Calculated properties

HSE06 ΔSCF on r²SCAN+rVV10 geometries predicts that a surface Zn atom (bonded to 3 O, and to N of the adsorbate; level with the adsorbate-free surface's top heavy atom; Zn-O 1.94 to 2.06 Å, Zn-adsorbate N 2.03 Å) beside the adsorbed product of the step Hf(NMe2)4 → Hf(NMe2)3* + NMe2* on pristine wurtzite ZnO(10$\bar{1}$0) (at a coverage of 0.75/nm²) (remark: its lab check passed, but had no case like this; the product may have lower forms) has a core-level Zn 2p3/2 binding-energy shift (relative to the substrate's own line) of 0.47 eV.
PBEsol ΔSCF on r²SCAN+rVV10 geometries gives a Zn atom (in C2H5Zn; bonded to C, and to 2 O of the surface) of the adsorbed product of the step O-H* + ZnEt2 → O-ZnEt* + C2H6 on amorphous InGaZnO4 with 6.9 OH per nm² (coverage 0.86 per nm²) (remark: its lab check passed, but had no case like this; one small patch, and a learned potential made the glass; the surface is metastable, as it has a lower form; the product may have lower forms) a core-level Zn 2p3/2 binding-energy shift (relative to the substrate's own line) of 1.03 eV.